First-principles data

[DFT-PBEsol] BeZn4Te5 (beryllium zinc telluride) (space group R3m, #160) (remark: without LO-TO splitting): maximum zone-center phonon frequency (no LO-TO splitting) = 468 1/cm